| Crystal | Functional | Remark | Smallest bond length between Br of the adsorbate and Ta of the surface [Å] | Largest Ta-Br bond length inside the adsorbate [Å] | Ta–N bond length in the adsorbate [Å] | N–H bond length in the adsorbate [Å] |
|---|---|---|---|---|---|---|
| Ta(NH2)Br5 adsorbed on N-terminated ε-TaN(10-11) | rev-vdW-DF2 | some starts fell apart, so it may be short-lived | 2.66 | 3.10 | 1.94 | 1.02 |